When the reaction O-H* + Ru(chd)(CO)3 → O-Ru(CO)3(chd·H)* (Ru(chd)(CO)3 = tricarbonyl(1,3-cyclohexadiene)ruthenium) at a full inhibitor layer of acetic acid (bound by AcOH + OH* → C2H3O2* + H2O; 3.4 per nm²) on amorphous SiO₂ with 4.1 OH/nm² (supercell area 1.45 nm², p_gas = 10 Pa) is calculated with transition-state theory on optB88-vdW//r2SCAN+rVV10 (remark: not checked against measurements; one patch of a glass that a learned potential made; the slab has a lower form; with estimated vibrations), the log10 of the rate constant of the reaction from the adsorbed state in s⁻¹ (250 °C) is -16.3.
We ran transition-state theory on HSE06-D3(BJ)//r2SCAN+rVV10 on the reaction O-H* + Ru(EtCp)(NC4H4) → O-Ru(NC4H4)* + EtCpH (Ru(EtCp)(NC4H4) = (ethylcyclopentadienyl)(pyrrolyl)ruthenium) on amorphous Al₂O₃ with 7.2 OH/nm² (supercell area 1.11 nm², p_gas = 10 Pa) (remark: r2SCAN+rVV10 missed its lab check on sticking probabilities; a lower path may exist; one patch of a glass that a learned potential made; the slab has a lower form; with estimated vibrations) and found that its log10 of the rate constant of the reaction from the adsorbed state in s⁻¹ (250 °C) is -13.8.